{"compound": "Sc2CH2", "space_group": "P-3m1, #164", "system": "(0001) in-plane biaxial strain of +1%, no out-of-plane cell relaxation", "method": "rMS-RPBEl", "mean density of states in a window of roughly ±0.2 eV centred on E_F [states/eV per atom]": 0.119, "strain-induced change in total energy [meV/atom]": 1.667, "average in-plane normal stress (+ tensile, − compressive) [GPa]": 2.880}